LDA predicts that Y₆Ge₂TeSe₃ (space group C2, #5) (remark: doubtful: it includes the strain energy of another functional's geometry) has an alloy formation enthalpy from the Immm parent compounds Y₃GeTe₂ and Y₃GeSe₂ of 12.07 meV/atom.